crystal  space group  theory  result
Sc₁₃Ag₂  #2  r²SCAN  average Bader volume of Sc 21.0 Å³; average Bader volume of Ag 37.2 Å³
La₂AgAu₃  #69  r²SCAN  small-sphere absorption in water over the 400–700 nm range 35 μm²/μm³; small-sphere absorption in water over the 700–1350 nm range 4.4 μm²/μm³